When substitutional bismuth on the carbon site in zinc-blende silicon carbide (q = +1, defect density 1×10²⁰ cm⁻³, without phonon-carrier scattering) is calculated with r²SCAN + T-matrix and Boltzmann transport (remark: this method missed its lab check on dopants that give free carriers), the mean phonon-defect scattering rate from the mass change alone (2 THz) is 5.7 ns⁻¹, the mean phonon-defect scattering rate from the mass change alone (3 THz) is 90 ns⁻¹, the mean phonon-defect scattering rate from the mass change alone (4 THz) is 950 ns⁻¹, the mean phonon-defect scattering rate from the mass change alone (6 THz) is 120 ns⁻¹, the mean phonon-defect scattering rate from the mass change alone (8 THz) is 63 ns⁻¹ and the mean phonon-defect scattering rate from the mass change alone (12 THz) is 79 ns⁻¹. When substitutional yttrium on the indium site in indium gallium zinc oxide (ZnInGaO₄) in R3m (ordered host, 1×10²⁰ defects per cm³ in charge state 0) is calculated with HSE06 (partly with r²SCAN force constants) + T-matrix and Boltzmann transport (remark: the same calculation in r2SCAN missed its lab check; the real, disordered material conducts heat much less well), the mean phonon-defect scattering rate from the mass change alone (0.5 THz) is 0.00073 ns⁻¹, the mean phonon-defect scattering rate from the mass change alone (1 THz) is 0.011 ns⁻¹, the mean phonon-defect scattering rate from the mass change alone (1.5 THz) is 0.064 ns⁻¹, the mean phonon-defect scattering rate from the mass change alone (2 THz) is 0.19 ns⁻¹, the mean phonon-defect scattering rate from the mass change alone (3 THz) is 9.8 ns⁻¹ and the mean phonon-defect scattering rate from the mass change alone (4 THz) is 4.4 ns⁻¹. We ran HSE06 (partly with r²SCAN force constants) + T-matrix and Boltzmann transport on substitutional copper on the gallium site in beta-gallium oxide in C2/m (defect density 1e20 cm⁻³, oct. Ga site, charge state 0, 2S = 2) (remark: the same calculation in r2SCAN missed its lab check; leaves out scattering by the defect's spin or reorientation; the longest shear waves are probably too slow) and found that its mean phonon-defect scattering rate from the mass change alone (1 THz) is 0.00062 ns⁻¹.